Ba2LaTaO6 (space group R-3), -2.25% uniaxial strain along [0001] by HSE06@PBE => computed direct gap Eg,dir 5.430 eV
monoclinic ordered In0.5GaAl0.5O3 (space group Cm, #8), +2% (010) biaxial strain, out-of-plane dimension fixed by revPBE+D3(BJ) => average electron effective mass 0.24 m_0
monoclinic AlTi6N7 (space group C2/m, #12) by SevenNet-0 (machine-learned potential) => lowest zone-center optical phonon frequency (negative if imaginary) 166.6 1/cm
trigonal VGaCGe (space group P3m1, #156), external pressure of 1.5 GPa by PBEsol => magnetization M 0.18 μB/atom
ordered MoZrSe1.5Te2.5, two-dimensional (2D) nanosheet by PBE+D3(BJ) => N(E) within ~0.2 eV of EF 0.679 states/eV per atom
trigonal Al2Cu2Pd2Au3 (space group P3m1, #156), uniaxially strained by -0.75% along [0001] by PBE => N(E) within ~0.2 eV of EF 0.345 states/eV per atom
AlB2Sb3 (space group P-3m1) by PBE+D3(BJ) => N(E) within ~0.4 eV of EF 0.358 states/eV per atom
rhombohedral ordered Hf0.5Zr0.5C (space group R-3m, #166), +2.4% (11-20) biaxial strain, out-of-plane dimension fixed by WC => N(E) within ~0.2 eV of EF 0.152 states/eV per atom, mean Fermi speed 5.947 10⁵ m/s